InGaSe3 (space group C2/m) by r2SCAN+D3(BJ) → lattice constant a 13.24 Å, lattice constant b 3.847 Å, lattice constant c 10.44 Å, density 5.284 g/cm³, mean distance to the nearest neighbour 2.468 Å, β of the conventional cell 95.06 °
HgPbO3 (space group R-3, No. 148), V_Hg⁰ center, 40-atom cell by HSE03 (remark: doubtful: the moment doesn't fit the electron count, so bands are partly filled on this k-mesh) → calculated gap between filled and empty levels 0.000 eV, net spin moment of the cell 2.25 μB, largest spin moment on one atom 0.237 μB
WRh4Pt4 (space group I4/mmm, No. 139) by DFT (PBEsol) → density of states within about 0.2 eV of the Fermi level 0.943 states/eV per atom
Sc3Ir2NiSn3 (space group P31m), neutral Sn vacancy, 27-atom cell, from the pure elements by BEEF-vdW (remark: doubtful: it includes the strain energy of another functional's geometry) → formation energy 2.4 eV
L12 Ni3Ge (space group Pm-3m), Bi substituting for Ge, 1 in 8 by r2SCAN meta-GGA → substitution energy 2.2 eV
Ti3C2As (space group P6_3/mmc, No. 194), V_C⁰ center, 48-atom cell by r2SCAN meta-GGA → density of states within about 0.4 eV of the Fermi level 0.436 states/eV per atom
Ta2AuAl (110) surface (space group P4/mmm, No. 123), 8.1 Å film by DFT-LDA (remark: doubtful: it includes the strain energy of another functional's geometry) → surface energy 2.4 J/m2
PdAsS (space group P2_13, No. 198) by HSE06 hybrid DFT → calculated band gap 0.0 eV
silver aluminum telluride (space group I-42d, No. 122), Mo_Al center, 1 in 8 by DFT (PBEsol) → substitution energy 3.2 eV
Ba2Pt6BGe (space group R-3m, No. 166), Cl_B center, 1 in 4 by HSE06 hybrid DFT → density of states within about 0.4 eV of the Fermi level 0.282 states/eV per atom
ZrSnSe4 (space group Pmn2_1, No. 31), sheet, 3 layers by HSE06+D3(BJ) (remark: doubtful) → calculated band gap 0.4 eV
BaAgSF (space group P4/nmm), (100) surface, 12.6 Å film by HSE06 hybrid DFT → calculated band gap 2.4 eV